Calculated properties

Q: What does HSE06 give for ScTiP2 (space group R-3m) (on the lattice of ScHfP2)?
A: The mean density of states in a window of roughly ±0.2 eV centred on E_F is 0.443 states/eV per atom and the mean magnitude of the group velocity on the Fermi surface is 5.441 10⁵ m/s.

Q: What does PET-OMat-S (machine-learned potential) give for SnMnNa2Se4 (space group #82) (+1.2% uniaxial strain along [001]) (remark: doubtful: it relaxed to a cell whose proportions differ from the given one's by over 8%)?
A: The volume is 30.2 Å³/atom.

Q: What does HISS give for Fe2CuSe4 (space group #12) (remark: doubtful: it relaxed to a cell whose proportions differ from the given one's by over 8%)?
A: The mean density of states in a window of roughly ±0.2 eV centred on E_F is 0.278 states/eV per atom, the degree of spin polarisation around E_F is 97.79 % and the largest local spin magnetic moment μ_spin is 3.408 μB.

Q: What does LDA give for Mn4CoIr3 (space group I4/mmm)?
A: The volume is 12.6 Å³/atom.

Q: What does rSCAN give for VMgO3 (space group #63)?
A: The reflectance (589 nm) is 14.47 %, the refractive index at a wavelength of 589 nm is 2.173, the optical constant k at λ = 589 nm is 0.306, the refractive index at a wavelength of 193 nm is 2.014 and the optical constant k at λ = 193 nm is 0.892.

Task: estimate the MACE-MPA-0 (machine-learned potential) result for Au2Ba4O (space group #11).
Answer: bulk modulus K 18 GPa

Task: estimate the LDA+U result for RhNiF6 (space group #149).
Answer: total magnetic moment per atom 0.37 μB per atom

Task: estimate the optB88-vdW result for Sn3TiSSe7 (space group #156).
Answer: volume 25.8 Å³/atom